Simulation summary

| formula | space group | case | functional | remark | result | observed |
|---|---|---|---|---|---|---|
| MnPd$_9$Au$_2$ | P4/mmm | cadmium incorporated on the gold sublattice, site fraction 1/8 | r²SCAN | - | density of states within about 0.4 eV of the Fermi level 0.875 states/eV per atom; spin polarisation near the Fermi level -14.92 %; net spin moment of the cell 25.1 μB; largest spin moment on one atom 4.271 μB | - |
| MnAg$_3$S$_4$(1 0 0) surface | I$\bar{4}$2m | d$_{slab}$ = 14.0 Å | LDA | - | density of states within about 0.2 eV of the Fermi level 0.322 states/eV per atom; spin polarisation near the Fermi level 89.06 %; largest spin moment on one atom 2.316 μB | - |
| copper germanium sulphide (Cu$_2$GeS$_3$) | Imm2 | bromine incorporated on the sulfur sublattice (next to 2 Cu and 2 Ge), site fraction 1/15 | PBEsol | - | density of states within about 0.4 eV of the Fermi level 0.168 states/eV per atom | - |
| Zr$_8$Ga$_4$CN$_3$ | P$\bar{3}$m1 | neutral nitrogen vacancy (site 2 of 2), 48-atom cell, μ$_i$ = μ$_i$(pure element) | PBEsol | - | formation energy 4.83 eV | - |
| BaLa2Pt | R-3m | (11-20) surface, 8.4 Å film | HSE06 | - | work function 2.64 eV | - |
| rhombohedral yttrium oxide chloride | - | bromine incorporated on the chlorine sublattice, site fraction 1/8 | DD-RSH-CAM | - | calculated widest gap near the Fermi level 7.274 eV; calculated gap between filled and empty levels 7.274 eV | - |
| CdCrF6 | R-3 | neutral H interstitial, 32-atom cell, from the pure elements | HSE06 | doubtful: it includes the strain energy of another functional's geometry | formation energy -1.22 eV | - |
| ZrSnPt$_2$S$_8$ | P3m1 | neutral sulfur vacancy (site 5 of 8), 36-atom cell, μ$_i$ = μ$_i$(pure element) | revTPSS | doubtful: it includes the strain energy of another functional's geometry | formation energy 1.90 eV | - |
| Au$_5$Ag$_6$Ga | Immm | - | MACE-MPA-0 (machine-learned potential) | - | volume 17.9 Å³/atom | - |
| BaTiAs$_2$O$_8$ | P$\bar{3}$ | - | r²SCAN | - | lattice constant a 5.108 Å; lattice constant c 7.653 Å; density 4.446 g/cm³; mean distance to the nearest neighbour 1.818 Å | - |
| InAlP2 | Cm | Se substituting for P (site 1 of 6), 1 in 18 | r²SCAN | - | calculated widest gap near the Fermi level 1.909 eV; calculated gap between filled and empty levels 0.000 eV | Al0.5In0.5P (alloy, F-43m): smallest direct gap = 2.61 eV (film, 6e+17 carriers per cm³, p-type cladding layer in laser structure, photoreflectance) |
| SrRhSn | P4/nmm | neutral tin vacancy, 24-atom supercell | HSE06 | - | density of states within about 0.4 eV of the Fermi level 0.550 states/eV per atom | - |